DFT results

[PET-OMAD-S (machine-learned potential)] PbGe12Si3 [P3m1, No. 156]: elastic constant C44 = 29.88 GPa, Poisson's ratio (Hill average) = 0.268, longitudinal speed of sound in a polycrystal = 4.590 km/s, transverse speed of sound in a polycrystal = 2.585 km/s, elastic Debye temperature = 300.5 K
[PBEsol] TaNi2Sn [Fm-3m, No. 225]: elastic constant C44 = 87.64 GPa, Poisson's ratio (Hill average) = 0.389, longitudinal speed of sound in a polycrystal = 4.680 km/s, transverse speed of sound in a polycrystal = 1.997 km/s, elastic Debye temperature = 277.0 K
[MACE-MPA-0 (machine-learned potential)] Hf4AuC2S [P-6m2, No. 187]: elastic constant C44 = 76.66 GPa, Poisson's ratio (Hill average) = 0.285, longitudinal speed of sound in a polycrystal = 4.643 km/s, transverse speed of sound in a polycrystal = 2.545 km/s, elastic Debye temperature = 336.4 K
[SevenNet-l3i5 (machine-learned potential)] TaCo2Cu [P4/mmm]: elastic constant C44 = 92.83 GPa, Poisson's ratio (Hill average) = 0.357, longitudinal speed of sound in a polycrystal = 5.043 km/s, transverse speed of sound in a polycrystal = 2.376 km/s, elastic Debye temperature = 343.4 K
[PBEsol] YScPdCu [F-43m, No. 216]: elastic constant C44 = 27.85 GPa, Drude plasma energy (mean over directions) = 5.393 eV, resistivity times mean free path, ρλ (mean over directions) = 9.154 10⁻¹⁶ Ω m², Poisson's ratio (Hill average) = 0.366, longitudinal speed of sound in a polycrystal = 4.519 km/s, transverse speed of sound in a polycrystal = 2.077 km/s
[PET-OMat-S (machine-learned potential)] Ca3YAl8 [P3m1, No. 156]: elastic constant C44 = 43.50 GPa, Poisson's ratio (Hill average) = 0.196, longitudinal speed of sound in a polycrystal = 6.616 km/s, transverse speed of sound in a polycrystal = 4.069 km/s, elastic Debye temperature = 482.9 K
[Stillinger-Weber (force field)] Cd4Zn3S7 [R3m, No. 160]: elastic constant C44 = 32.80 GPa, Poisson's ratio (Hill average) = 0.284, longitudinal speed of sound in a polycrystal = 5.303 km/s, transverse speed of sound in a polycrystal = 2.913 km/s, elastic Debye temperature = 342.5 K
[MACE-MPA-0 (machine-learned potential)] Nb2TaVC4 [R-3m, No. 166]: elastic constant C44 = 222.2 GPa, Poisson's ratio (Hill average) = 0.257, longitudinal speed of sound in a polycrystal = 8.030 km/s, transverse speed of sound in a polycrystal = 4.590 km/s, elastic Debye temperature = 686.5 K
[PET-OMat-S (machine-learned potential)] Ti2IrSi3 [P4/mmm, No. 123]: elastic constant C44 = 61.00 GPa, Poisson's ratio (Hill average) = 0.403, longitudinal speed of sound in a polycrystal = 5.302 km/s, transverse speed of sound in a polycrystal = 2.139 km/s, elastic Debye temperature = 297.5 K
[PET-OMAD-S+D3(BJ) (machine-learned potential)] CsKNa2Te2 [P-3m1]: elastic constant C44 = 14.41 GPa, Poisson's ratio (Hill average) = 0.206, longitudinal speed of sound in a polycrystal = 3.040 km/s, transverse speed of sound in a polycrystal = 1.850 km/s, elastic Debye temperature = 189.3 K
[HSE06] CdRhNiHg [F-43m]: elastic constant C44 = 79.40 GPa, Poisson's ratio (Hill average) = 0.337, longitudinal speed of sound in a polycrystal = 4.114 km/s, transverse speed of sound in a polycrystal = 2.038 km/s, elastic Debye temperature = 271.6 K
[PET-OMAD-S (machine-learned potential)] ordered Ge0.75Si0.25 [R3m, No. 160]: elastic constant C44 = 37.54 GPa, Poisson's ratio (Hill average) = 0.248, Vickers hardness (empirical estimate) = 6.407 GPa, longitudinal speed of sound in a polycrystal = 5.217 km/s, transverse speed of sound in a polycrystal = 3.021 km/s, elastic Debye temperature = 356.5 K
[SevenNet-l3i5+D3(BJ) (machine-learned potential)] Ba2ScO3F [P4/nmm, No. 129]: elastic constant C44 = 33.03 GPa, Poisson's ratio (Hill average) = 0.285, longitudinal speed of sound in a polycrystal = 5.057 km/s, transverse speed of sound in a polycrystal = 2.772 km/s, elastic Debye temperature = 357.8 K
[SevenNet-0 (machine-learned potential)] RbLiZnSe2 [I-4m2, No. 119]: elastic constant C44 = 6.67 GPa, Poisson's ratio (Hill average) = 0.291, longitudinal speed of sound in a polycrystal = 2.906 km/s, transverse speed of sound in a polycrystal = 1.578 km/s, elastic Debye temperature = 178.1 K
[PET-OMAD-S (machine-learned potential)] Ba4SbSe2Br [I4/mmm]: elastic constant C44 = 10.21 GPa, Poisson's ratio (Hill average) = 0.267, longitudinal speed of sound in a polycrystal = 3.273 km/s, transverse speed of sound in a polycrystal = 1.846 km/s, elastic Debye temperature = 182.3 K
[PET-OMat-S (machine-learned potential)] Sr3ZnIn2 [P4/mmm, No. 123]: elastic constant C44 = 24.36 GPa, Poisson's ratio (Hill average) = 0.235, longitudinal speed of sound in a polycrystal = 3.265 km/s, transverse speed of sound in a polycrystal = 1.921 km/s, elastic Debye temperature = 198.3 K